Calculated properties

crystal; symmetry; method; enthalpy of formation [eV atom⁻¹]; measured
La3NbO7; Cmcm; DFT-HSE06; -3.41; -
Zn₂Y₂Te; P-6m2, #187; DFT-r2SCAN; -0.91; -
In₂Sc₄O₉; P-3c1, #165; DFT-r2SCAN; -3.15; -
Al₃V₂; C2/m, #12; DFT-r2SCAN; -0.28; -
Pd₁₅TaSe₃₂; P1, #1; DFT-r2SCAN; -0.33; -
ε-titanium monoxide; -; DFT-r2SCAN; -2.80; TiO (cubic, Fm-3m): formation enthalpy = -519.7 kJ/mol (298 K)
Y4SeS2; R-3m; DFT-r2SCAN; -1.88; -
Nb₅Ge₃; I4/mcm, #140; r²SCAN+rVV10; -0.58; -
GaFe₆; C2/m, #12; DFT-r2SCAN; -0.07; -
Ba₆Mo₃O₁₈S; R3, #146; DFT-HSE06; -2.40; -
titanium phosphide (TiP); P6₃/mmc, #194; r²SCAN+rVV10; -1.33; formation enthalpy = -283 kJ/mol (hexagonal, 298 K)
chalcopyrite Ga₀.₅Al₀.₅P; -; DFT-r2SCAN; -0.63; -
Co₆Y₁₂Li; Im-3, #204; DFT-r2SCAN; -0.04; -
ordered ErTe₀.₅S₀.₅; R3m, #160; r²SCAN+rVV10; -1.92; -
Cd₄HoCa; Immm, #71; DFT-r2SCAN; -0.36; -
Ti₂Mg₂O₅Cl₂; I4/mmm, #139; r²SCAN+rVV10; -2.91; -
LaCu2Sb2; Cmcm; r²SCAN+rVV10; -0.62; -
Y2Pd3Ga4; Pbcn; DFT-r2SCAN; -0.81; -
MgGa2GeN4; I-42m; r²SCAN+rVV10; -0.72; -
Ga₃Co₂Nd; Cmcm, #63; DFT-r2SCAN; -0.43; -
ordered TiGa₁.₅Al₀.₅; Cmmm, #65; DFT-r2SCAN; -0.48; -
cubic strontium manganite; -; DFT-r2SCAN; -2.59; -
PrRhAl; Pnma; DFT-r2SCAN; -0.84; -
ordered Hf₀.₂₅Ti₀.₇₅N; Cmmm, #65; r²SCAN+rVV10; -2.00; -